With PET-OMat-S (machine-learned potential), we obtain for Zr$_4$CN$_3$ (space group P4/mmm) a volume of 12.4 Å³/atom.

With PBEsol, we obtain for a neutral interstitial carbon atom in Ba$_6$RhSb$_2$ (space group P31m) (27-site supercell, all Δμ = 0 relative to the elemental phases) a formation energy of 0.64 eV.

Calculations on Al3PAs2 (space group P63mc) with vdW-DF-cx (remark: doubtful: it includes the strain energy of another functional's geometry) yield a formation energy of -0.49 eV/atom.

Calculations on the (11-20) surface of BaLa2Co (space group R3m) (4.1 Å film) with r²SCAN yield a density of states within about 0.2 eV of the Fermi level of 1.052 states/eV per atom.

With PBEsol, we obtain for the (11$\bar{2}$0) face of YCu$_2$As$_2$ (space group P$\bar{3}$m1) (film thickness 4.0 Å) a surface energy of 0.93 J/m2.

Calculations on Ti$_3$CoPd$_2$ (space group P4/mmm) with AM05 yield a density of states within about 0.4 eV of the Fermi level of 1.230 states/eV per atom and a largest spin moment on one atom of 0.008 μB.

Calculations on a lanthanum-for-barium substitution (9-fold site) in Ba$_2$CaAu (space group P4mm) (1/16 substitution) with r²SCAN yield a density of states within about 0.4 eV of the Fermi level of 0.975 states/eV per atom.

With HSE06, we obtain for Pt substituting for Rh in Ca2Rh (space group Fm-3m) (1 in 16) a substitution energy of -1.40 eV.

With r²SCAN+rVV10, we obtain for CoInSn (space group P4/mbm) a volume of 18.2 Å³/atom.

Calculations on RaAgSF (space group P4/nmm) with r²SCAN yield a formation energy of -2.21 eV/atom.

Calculations on Ba2LaTaO6 (space group R-3) with HSE06 yield a calculated widest gap near the Fermi level of 5.177 eV and a calculated gap between filled and empty levels of 5.177 eV.

Calculations on Ba$_2$CaB$_2$Se$_3$S$_3$ (space group P1) with r²SCAN-L (remark: doubtful: it includes the strain energy of another functional's geometry) yield an energy of mixing from Ba2CaB2S6 and Ba2CaB2Se6 in the C2/m structure of 4.067 meV/atom.

Calculations on the (110) face of Y$_3$CuO$_6$ (space group P$\bar{1}$) (film thickness 8.6 Å) with PBEsol yield a surface energy of 1.13 J/m2.

With r²SCAN, we obtain for As substituting for O in Ba4O3 (space group P-43m) (1 in 12) a net spin moment of the cell of 1 μB and a largest spin moment on one atom of 0.023 μB.

With PBEsol, we obtain for La$_3$Pd$_3$Ge (space group Imm2) (remark: without LO-TO splitting) a highest zone-center phonon frequency of 228 cm-1.

With r²SCAN+D3(BJ), we obtain for BiSbSSe$_2$ (space group P2/m) a density of 6.385 g/cm³, a mean distance to the nearest neighbour of 2.809 Å, a lattice constant a of 7.005 Å, a lattice constant b of 4.033 Å, a lattice constant c of 9.869 Å and a β of the conventional cell of 103.8 °.

Calculations on the (100) face of In$_5$GaSb$_6$ (space group C2) (film thickness 6.8 Å) with r²SCAN+D4 yield an ionization energy of 4.78 eV.

With r²SCAN+SOC, we obtain for the (11$\bar{2}$0) face of Zr$_2$Mo$_2$C$_3$ (space group R3m) (film thickness 7.9 Å) (remark: doubtful: it includes the strain energy of another functional's geometry) a surface energy of 2.55 J/m2.

With LAK, we obtain for Sr$_5$Ta$_4$O$_{15}$ (space group P$\bar{3}$m1) (remark: doubtful: it includes the strain energy of another functional's geometry) a formation energy of -3.40 eV/atom.

Calculations on a neutral bismuth-site vacancy in Pd$_6$AgBi (space group P4/mmm) (32-atom supercell) with HSE06 yield a density of states within about 0.4 eV of the Fermi level of 0.645 states/eV per atom.

With r²SCAN+rVV10, we obtain for a sheet of PdSeO3 (space group C2/m) (1 layer) a mean electron effective mass of 0.81 m_e.

With PBEsol, we obtain for an erbium-for-tin substitution in chalcopyrite zinc tin diphosphide (space group I$\bar{4}$2d) (1/8 substitution) (remark: doubtful) a net spin moment of the cell of 2.679 μB and a largest spin moment on one atom of 2.659 μB.

With DSH, we obtain for V substituting for Cr in CrO2F2 (space group P21/c) (1 in 8) a net spin moment of the cell of 1 μB and a largest spin moment on one atom of 0.962 μB.

With EV93, we obtain for the (100) face of InGaSSe (space group P2/m) (film thickness 14.2 Å) a calculated band gap of 0.00 eV.

Calculations on ordered Sn$_{0.4375}$Ge$_{0.375}$Si$_{0.1875}$ (space group P3m1) with r²SCAN yield a lattice constant a of 4.243 Å and a lattice constant c of 28.14 Å.

Calculations on a phosphorus-for-arsenic substitution (site 2 of 2) in Y$_4$SiAs$_2$Se (space group I$\bar{4}$m2) (1/8 substitution) with PBEsol yield a density of states within about 0.4 eV of the Fermi level of 0.190 states/eV per atom.

Calculations on a neutral Rb interstitial in RbTlClBr (space group P4/mmm) (32-atom cell, from the pure elements) with HSE06 (remark: doubtful: it includes the strain energy of another functional's geometry) yield a formation energy of 0.77 eV.

With PBEsol, we obtain for Sn3Ge7C2 (space group Cm) a density of states within about 0.4 eV of the Fermi level of 0.195 states/eV per atom.

Calculations on a tin-for-tellurium substitution in B3 beryllium telluride (1/27 substitution) with r²SCAN+D3(BJ)-ATM (remark: doubtful) yield a substitution energy of 3.54 eV.

Calculations on a neutral silicon-site vacancy in ZrTi$_2$SiO$_8$ (space group Cmmm) (48-atom supercell) with r²SCAN yield a calculated widest gap near the Fermi level of 2.081 eV and a calculated gap between filled and empty levels of 0.000 eV.

Calculations on a neutral silicon-site vacancy (next to 4 Si) in GeSi$_2$ (space group P6$_3$/mmc) (36-atom supercell) with LDA yield a net spin moment of the cell of 0.000 μB and a largest spin moment on one atom of 0.000 μB.

Calculations on the (11$\bar{2}$0) face of InMnGaF$_6$ (space group P312) (film thickness 8.1 Å) with r²SCAN yield a surface energy of 0.41 J/m2.